First-principles data

Within MS2, Cu2 Mg1 Y1 (Fm-3m, cubic) (remark: doubtful: it includes the strain energy of another functional's geometry) is found to have a formation energy from the elements of -0.2 eV/atom.
Within HISS, TiSi6C7 (Imm2) is found to have a calculated maximum bandgap in the neighbourhood of the Fermi energy of 2.445 eV and a calculated energy of the lowest unoccupied state relative to the highest occupied state of 2.445 eV.